DFT results

When Ba2Ag(PO4)2 (space group C2/m) is calculated with r2SCAN, the isochoric specific heat at 298 K is 0.403 J/(g K).
We ran r2SCAN on CuAlGeSe<sub>4</sub> (space group I-4) and found that its isochoric specific heat at 298 K is 0.338 J/(g K).
When KBeP<sub>3</sub>O<sub>9</sub> (space group P2<sub>1</sub>2<sub>1</sub>2<sub>1</sub>) is calculated with r2SCAN, the isochoric specific heat at 298 K is 0.750 J/(g K).
We ran r2SCAN on Sr3Ag2Fe2O5Se2 (space group I4/mmm) and found that its isochoric specific heat at 298 K is 0.374 J/(g K).
We ran r2SCAN+rVV10 on Li<sub>2</sub>Pt(OH)<sub>6</sub> (space group P-3) and found that its isochoric specific heat at 298 K is 0.657 J/(g K).
When MgZnNiF6 (space group P-31c) is calculated with r2SCAN+U, the isochoric specific heat at 298 K is 0.714 J/(g K).
We ran r2SCAN on BaLaAgO<sub>3</sub> (space group P2<sub>1</sub>/m) and found that its isochoric specific heat at 298 K is 0.306 J/(g K).
When double perovskite LiLa<sub>2</sub>SbO<sub>6</sub> is calculated with r2SCAN, the isochoric specific heat at 298 K is 0.396 J/(g K).
When Mn<sub>2</sub>P<sub>2</sub>S<sub>7</sub> (space group C2) is calculated with r2SCAN, the isochoric specific heat at 298 K is 0.592 J/(g K).
When ordered Mg<sub>0.5</sub>Hg<sub>0.5</sub>Te (space group R3m) is calculated with r2SCAN+rVV10, the isochoric specific heat at 298 K is 0.200 J/(g K).
When Ca<sub>2</sub>BiInO<sub>6</sub> (space group R-3) is calculated with r2SCAN, the isochoric specific heat at 298 K is 0.407 J/(g K).
We ran r2SCAN on SrGeTeO<sub>6</sub> (space group P312) and found that its isochoric specific heat at 298 K is 0.423 J/(g K).
We ran r2SCAN on LiSr<sub>3</sub>Be<sub>3</sub>(BO<sub>3</sub>)<sub>3</sub>F<sub>4</sub> (space group R3m) and found that its isochoric specific heat at 298 K is 0.677 J/(g K).
When Tb2CuGe4O12 (space group P-1) is calculated with r2SCAN, the isochoric specific heat at 298 K is 0.405 J/(g K).
When ZnRh<sub>2</sub>O<sub>4</sub> (space group Fd-3m) is calculated with r2SCAN, the isochoric specific heat at 298 K is 0.385 J/(g K).
When Ag3TaSe4 (space group P-43m) is calculated with r2SCAN+rVV10, the isochoric specific heat at 298 K is 0.233 J/(g K).
We ran r2SCAN on B-type Er<sub>2</sub>SiO<sub>5</sub> and found that its isochoric specific heat at 298 K is 0.325 J/(g K).
When TlSbF4 (space group P21/c) is calculated with r2SCAN, the isochoric specific heat at 298 K is 0.336 J/(g K).
When Ga<sub>2</sub>Se<sub>2</sub>S (space group Cc) is calculated with r2SCAN, the isochoric specific heat at 298 K is 0.350 J/(g K).
We ran r2SCAN on matlockite-type SrClF and found that its isochoric specific heat at 298 K is 0.490 J/(g K).
When Ba<sub>3</sub>InSe<sub>4</sub>Br (space group I4/mcm) is calculated with r2SCAN+rVV10, the isochoric specific heat at 298 K is 0.237 J/(g K).
When BaAu<sub>2</sub>S<sub>2</sub> (space group I4<sub>1</sub>/amd) is calculated with r2SCAN+rVV10, the isochoric specific heat at 298 K is 0.196 J/(g K).
When SrAlIO6 (space group P-31c) is calculated with r2SCAN, the isochoric specific heat at 298 K is 0.469 J/(g K).
We ran r2SCAN on CaZnO<sub>2</sub> (space group Pna2<sub>1</sub>) and found that its isochoric specific heat at 298 K is 0.594 J/(g K).
When Zn<sub>3</sub>BeO<sub>4</sub> (space group Pmn2<sub>1</sub>) is calculated with r2SCAN, the isochoric specific heat at 298 K is 0.542 J/(g K).
When Li<sub>8</sub>NbO<sub>6</sub> (space group P-1) is calculated with r2SCAN, the isochoric specific heat at 298 K is 1.10 J/(g K).
When CuTm₂B₄O₁₀ (space group P2₁/c, monoclinic) is calculated with r2SCAN, the isochoric specific heat at 298 K is 0.411 J/(g K).
We ran r2SCAN+rVV10 on RhSeF (space group C2/m) and found that its isochoric specific heat at 298 K is 0.334 J/(g K).
When FeVMoO7 (space group P-1) is calculated with r2SCAN+U, the isochoric specific heat at 298 K is 0.580 J/(g K).
When TiF<sub>4</sub> (space group C2/c) is calculated with r2SCAN+rVV10, the isochoric specific heat at 298 K is 0.795 J/(g K).
We ran r2SCAN on AgTaO<sub>2</sub>F<sub>2</sub> (space group P2<sub>1</sub>/m) and found that its isochoric specific heat at 298 K is 0.342 J/(g K).
We ran r2SCAN on Hg(OH)F (space group P2<sub>1</sub>2<sub>1</sub>2<sub>1</sub>) and found that its isochoric specific heat at 298 K is 0.289 J/(g K).